Fr2ZnTe2 (space group C2/c), Bi substituting for Te, 1 in 12 by DFT (PBEsol) → total spin moment per cell 1 μ_B, highest spin moment of any atom 0.299 μ_B
Sn$_5$S$_6$ (010) surface (space group C2/m, no. 12), film 11.2 angstroms in thickness by HISS → E$_{vac}$ − E$_{VBM}$ 5.46 eV
AuAg6Zn2, (110) film, about 11 Å thick (on the ordered crystal's own axes), with Pd for the outermost Ag by DFT (PBEsol) → DOS near E$_F$ (about ±0.2 eV) 0.288 states/eV per atom
BaSr3Sb4H4 (space group P1) by DFT-LDA (remark: doubtful: it includes the strain energy of another functional's geometry) → ΔE$_{mix}$ vs. P1 BaSbH and P1 SrSbH 4.646 meV per atom
VCr6 (space group C2/m) by BEEF-vdW → mean atomic volume 11.8 Å³ per atom
AgCuAl$_3$ (110) surface (space group I4mm, no. 107), film 5.9 angstroms in thickness by r2SCAN meta-GGA → nearest-neighbor distance averaged over all atoms 2.646 Å, vertical distance between the film's topmost and bottommost nuclei 4.090 Å, shortest interatomic contact 2.504 Å
SrLaIr (space group P3m1, no. 156), neutral La self-interstitial, cell size N$_{atoms}$ = 27 by r2SCAN meta-GGA → largest displacement magnitude among host-lattice atoms 2.515 Å
ScPdAuZn (110) surface (space group F$\bar{4}$3m, no. 216), film 13.5 angstroms in thickness by mTASK → DOS near E$_F$ (about ±0.2 eV) 0.436 states/eV per atom
TaNb$_4$Si$_3$ (space group C2/c, no. 15), neutral Ta-on-Nb antisite, cell size N$_{atoms}$ = 32 by r2SCAN meta-GGA → DOS near E$_F$ (about ±0.4 eV) 0.511 states/eV per atom
Ti$_3$Mo (space group Imma, no. 74) by optB88-vdW → DOS near E$_F$ (about ±0.2 eV) 1.387 states/eV per atom
FeP4, (110) film, about 9 Å thick by HSE12 → calculated band gap E$_g$ 1.93 eV
FeNi$_3$P$_2$ (space group C2/c, no. 15), neutral Ni vacancy (6-fold site), cell size N$_{atoms}$ = 24 by DFT (PBEsol) (remark: doubtful: the result may have an error that comes from the set-up or the analysis) → average outward displacement of the defect's nearest neighbors -0.096 Å
Gd$_3$InO$_6$ (space group R$\bar{3}$, no. 148), Pb atom occupying an In lattice site (site 2 of 2), 1 of 4 replaced by HSE06 hybrid DFT → calculated width of the largest electronic gap close to E$_F$ 2.416 eV, calculated energy gap between occupied and unoccupied states 1.128 eV, total spin moment per cell 83 μ_B, highest spin moment of any atom 6.845 μ_B
CsNa$_5$Bi$_2$ (space group P3m1, no. 156) by DFT (PBEsol) → lattice parameter a 5.448 Å, cell length c 11.30 Å, D$_{calc}$ 3.805 g/cm³, nearest-neighbor distance averaged over all atoms 3.248 Å, shortest interatomic contact 3.091 Å
Hf$_2$TiS$_5$Se, 2D form by sX-LDA → electron affinity 5.51 eV
Mg$_4$ScZn$_5$ (110) surface (space group P4/mmm, no. 123), film 9.2 angstroms in thickness by HISS → electron work function 3.79 eV